Calculated properties

* LuZr$_{2}$N$_{3}$ in P$\bar{3}$m1: PBEsol calculated density 9.125 g cm⁻³, mean nearest-neighbour distance 2.289 angstrom, unit-cell edge length a 3.247 angstrom, c-axis length 7.961 angstrom, avg. NN distance at the Lu site (6 neighbors) 2.327 angstrom
* Ca$_{2}$As$_{3}$PN$_{8}$ in P1: LDA (remark: doubtful: it includes the strain energy of another functional's geometry) ΔH$_{f}$ -0.44 eV atom⁻¹
* Lu$_{3}$AuO$_{6}$ in P$\bar{1}$: HSE12 effective mass of electrons 1.73 m_e
* Ti$_{2}$AlCu in P4/mmm, at the lattice parameters of Ti$_{2}$AlAg: MACE-MPA-0 (machine-learned potential) minimum optical phonon frequency ω$_{min}$ at the Γ point (imaginary modes negative) 118.7 1/cm
* Mo$_{2}$Al$_{3}$ in C2/m: optB86b-vdW DOS near E$_{F}$ (about ±0.2 eV) 0.658 states/eV per atom
* Cs2P2SO5 in Imm2: HSE06 maximum zone-centre vibrational frequency of the computational cell 1277 1/cm
* KNaN$_{2}$Cl in C2/m: r2SCAN DOS near E$_{F}$ (about ±0.4 eV) 0.446 states/eV per atom, maximum zone-centre vibrational frequency of the computational cell 1912 1/cm, mixing enthalpy with respect to C2/m K$_{2}$N$_{2}$Cl and C2/m Na$_{2}$N$_{2}$Cl 19.86 meV/atom
* CaNi$_{2}$Si in R$\bar{3}$m: r2SCAN resistivity ρ at 300 K 9.9 micro-ohm cm